| formula | symmetry | case | functional | volume [Å³ per atom] |
|---|---|---|---|---|
| Rb3Li3Fe2F12 | Ia-3d | - | r2SCAN+U | 15 |
| GeSi39C40 | P3m1 | - | r²SCAN | 10 |
| BaV15F48 | P-1 | - | r2SCAN+U | 13 |
| Cu2ZnTiS4 | I-4 | - | HSE06 | 19 |
| Bi8W7Se8S18 | P3 | spin-paired calculation | r2SCAN+rVV10 | 24 |
| NaBaSb | P-62m | - | r²SCAN | 36 |
| Ca4HfO6 | R-3c | spin-paired calculation | r2SCAN+U+rVV10 | 13 |
| Ti3NbC2N2 | R-3m | - | r²SCAN | 10 |
| BaThZr5Pb | Cmcm | - | PBEsol | 27 |
| RhAuSn2 | P21/m | - | r²SCAN | 20 |
| Zn2Ga3AlO8 | R-3m | - | r²SCAN | 10 |
| NH4InSeS | P212121 | - | r2SCAN+rVV10 | 15 |